crystal	system	theory	remark	result
hydroxylated (0001) slab of hexagonal La₂O₃ (OH coverage: 10.0 nm⁻²)	Cl atom (bonded to Hf, and to 2 La of the surface) of intact adsorbed HfCl4, coverage 0.83 per nm²	r²SCAN on r²SCAN+rVV10 geometries	one of several forms of this termination; the surface is metastable, as it has a lower form; a bond of the surface opens; a little less sure, as it converged slowly	net Bader charge of the core-ionized chlorine atom, core-hole charge included 0.00 e; screening electrons gained by the adsorbate with the core hole (Bader count, which overstates charge transfer) 0.17
NH₂- and H-passivated Si(100)-2×1 (one of each per dimer, NH₂ lining one side of the row and H the other)	Cl atom (bonded to Si; Cl-Si 2.11 Å; one of 3 alike) of intact adsorbed SiCl4, coverage 0.85 per nm²	r²SCAN on r²SCAN+rVV10 geometries	-	initial-state Bader charge of Cl (no core hole) -0.75 e; net Bader charge of the core-ionized chlorine atom, core-hole charge included -0.04 e; screening electrons gained by the adsorbate with the core hole (Bader count, which overstates charge transfer) 0.15; spread of initial-state Cl 2p3/2 binding-energy shifts over like sites (maximum minus minimum) 0.17 eV